First-principles data

Compound	Space group	System	Method	Remark	Volume [Å³/atom]
HfSeS	P-3m1, No. 164	+3% biaxial strain parallel to (0001)	r2SCAN+rVV10	-	24.8
Ta2WGe6	C222	-	LDA	-	15.2
Al9CoMg3Si5	P-62m, No. 189	-	PBE	-	16.6
Ge5Si3	R3m, No. 160	ε_[0001] = +1.5%, uniaxial	LDA	-	21.8
HfTiSi4	F222, No. 22	-	PBEsol	-	14.8
AlGa2Sb3	Imm2, No. 44	-	PBE	-	30.0
FeMgO2	P4/mmm, No. 123	-	SevenNet-l3i5 (machine-learned potential)	-	11.4
Zn3Hg3TeS2Se3	P31m, No. 157	-	Stillinger-Weber (force field)	-	25.2
SrSnS3	R3m	-	rev-vdW-DF2	-	24.1
CdMg2Cu3Sb4	P-42m, No. 111	-	PBEsol	-	24.0
Ga3PAsSb	Imm2, No. 44	-	LDA	-	22.9
MoWSe4	P-3m1, No. 164	pressurized to 6 GPa	rev-vdW-DF2	-	18.7
CuPt-ordered Ga2AsSb	R3m	-1% uniaxial strain along [1-100]	LDA	-	24.9
Mo4S5Se3	P3m1, No. 156	+1.2% biaxial strain parallel to (0001)	GFN1-xTB (tight binding)	doubtful: it relaxed to a cell whose proportions differ from the given one's by over 8%	19.1
LiCu3O2	R-3m	-	r2SCAN+rVV10	-	12.5
A15 Ta3Ge	-	-	PET-OMat-S (machine-learned potential)	-	17.4